{"formula": "gas-phase dissociative ionization e⁻ + TeH(OtBu) → TeH⁺ + OtBu + 2 e⁻", "xc": "B2GP-PLYP-D3(BJ)//ωB97X-D3(BJ)", "remark": "not checked against measurements", "thermochemical threshold energy at 0 K [eV]": 11.11}
{"formula": "Si2CN4", "sg": "Aea2, no. 41", "case": "Ta(C)", "xc": "r2SCAN with HSE06 band edges", "remark": "this method missed its lab check", "highest stable charge [e]": 2}